W on Al's site in wurtzite AlN in P63mc (charge -1, spin 2, about Cs symmetry, nucleus: Al with 4 N at 1.85 to 1.91 Å, 2.92 Å from the atom with the most spin, mean of 2 alike) was studied in DD-PBE0 on HSE06 geometries (remark: sensitive to the k-mesh; the isotropic part lacks core polarization), where its isotropic hyperfine parameter a for ²⁷Al equals 4.49 MHz and its ²⁷Al anisotropic hyperfine constant b (A∥ = a + 2b) equals 1.12 MHz.
Within HSE06 hybrid DFT, a Ga vacancy near the interface of SiO₂ on the polar faces of Al₀.₂₅Ga₀.₇₅N (at 5.8 Å into Al₀.₂₅Ga₀.₇₅N off interface 1, the Al₀.₂₅Ga₀.₇₅N (0001) metal-polar face bordering SiO₂, with bonds to 4 N) (remark: one site in one model; the defect moves or rebonds away from this site; this method missed its lab check) is found to have an isotropic 14N hyperfine parameter at the most spin-polarized atom in charge state +4 of 28.5 MHz.
Within r²SCAN with a full core hole, an O atom (neighbours Ga at 1.85 Å (which has 4 O), Ga at 1.88 Å (4 O), Ga at 1.97 Å (4 O); 2.48 Å from the defect) at an O vacancy (charge +2; the missing O was bonded to 4 Ga; nearest metals Ga at 2.1 Å, Ga at 2.3 Å, Ga at 2.4 Å, Ga at 2.7 Å and Ga at 3.1 Å) in amorphous In-Ga-O with In:Ga = 1:5 (1 eV broadening, energies calibrated against the measured ZnO peak) (remark: not checked against measurements; a learned potential made the glass; includes a lasting rearrangement of the glass) is found to have an O K-edge absorption cross section at the 1st of 4 peaks of 1.11 Mb, a σ_abs at O K-edge peak 2 of 4 of 1.13 Mb, an oxygen K-edge X-ray absorption cross section at peak 3 of 4 of 0.56 Mb and an O K-edge XAS peak cross-section (peak 4 of 4) of 0.38 Mb.
Within transition-state theory with Eckart tunneling on PW6B95-D3(BJ)//ωB97X-D3(BJ), WBr₃I₂ + HI → WBr₂I₃ + HBr (gas-phase protonolysis) (remark: the same calculation in ωB97M-V missed its lab check on rates; strong spin-orbit coupling is left out) is found to have a log10 of the high-pressure-limit rate constant (cm³ molecule⁻¹ s⁻¹) at 100 °C of -15.4, a log10 of the high-pressure-limit rate constant (cm³ molecule⁻¹ s⁻¹) at 200 °C of -15.1, a log10 of the high-pressure-limit rate constant (cm³ molecule⁻¹ s⁻¹) at 300 °C of -14.9 and a log10 of the high-pressure-limit rate constant (cm³ molecule⁻¹ s⁻¹) at 400 °C of -14.7.